Computed values

In3AlAs4 (P3m1), +1.5% biaxial strain in the (0001) plane, other dimensions held by DFT (PBEsol) -> strain-induced change in total energy 5.030 meV/atom, average of the two in-plane principal stresses (tension taken as positive) 1.943 GPa
ScAlN2 (I41/amd), -4.5% biaxial strain in the (110) plane by mBEEF -> strain-induced change in total energy 77.30 meV/atom, average of the two in-plane principal stresses (tension taken as positive) -29.44 GPa
ScIn3AlN5 (R3m), +2% uniaxial strain along [1-100] by SevenNet-l3i5 (machine-learned potential) -> strain-induced change in total energy 2.688 meV/atom, uniaxial stress (tension positive) 2.959 GPa
hexagonal La2O3 (P-3m1), -0.75% uniaxial strain along [1-100] by mBEEF -> strain-induced change in total energy 0.109 meV/atom, uniaxial stress (tension positive) -0.328 GPa